Computed values

1. an O vacancy with added 2 H near the interface of amorphous Al2O3 on monolayer MoS2, 1.5 Å into the amorphous Al2O3 from interface 1: r2SCAN+rVV10 (remark: one site in one model; shallow levels aren't counted; the passivant doesn't stay bonded at the defect; includes a wider rearrangement of the stack) stable charge with the Fermi level at the VBM of monolayer MoS2 4 e, stable charge with the Fermi level at the CBM of monolayer MoS2 2 e
2. S substituting for O near the interface of amorphous HfO2 on single-layer MoS2, 1.2 Å into the amorphous HfO2 from interface 1, at a site bonded to 3 Hf: HSE06+D3(BJ) (remark: one site in one model; shallow levels aren't counted; includes a wider rearrangement of the stack; a more oxidized form may be more stable; a charge that is stable in HSE06 wasn't tried in r2SCAN) stable charge with the Fermi level at the VBM of monolayer MoS2 6 e, stable charge with the Fermi level at the CBM of monolayer MoS2 0.00 e